First-principles data

formula  space group  system  theory  remark  result
CdPt2Ca2  Immm  averaged over orientations, single crystal with fully diffuse surfaces  RPBE + a Boltzmann size-effect model  not checked against measurements; its bulk resistivity comes from a calculation that missed its lab check  resistivity of a 5 nm wide square wire at 295 K 43.5 μΩ-cm; resistivity of a 10 nm wide square wire at 295 K 27.0 μΩ-cm; resistivity of a 20 nm wide square wire at 295 K 18.7 μΩ-cm; resistivity of a 50 nm wide square wire at 295 K 13.7 μΩ-cm
Ag2Ca  Imma  (100) top surface, current along [010], single crystal with fully diffuse surfaces  r2SCAN + a Boltzmann size-effect model  not checked against measurements; its bulk resistivity comes from a calculation that missed its lab check  resistivity of a 5 nm wide square wire at 295 K 39.5 μΩ-cm; resistivity of a 10 nm wide square wire at 295 K 25.1 μΩ-cm; resistivity of a 20 nm wide square wire at 295 K 17.5 μΩ-cm
CoYGe2  Cmcm  (110) top surface, current along [001], single crystal with fully diffuse surfaces  r2SCAN + a Boltzmann size-effect model  not checked against measurements; its bulk resistivity comes from a calculation that missed its lab check  resistivity of a 5 nm wide square wire at 295 K 26.2 μΩ-cm; resistivity of a 10 nm wide square wire at 295 K 20.3 μΩ-cm; resistivity of a 20 nm wide square wire at 295 K 17.1 μΩ-cm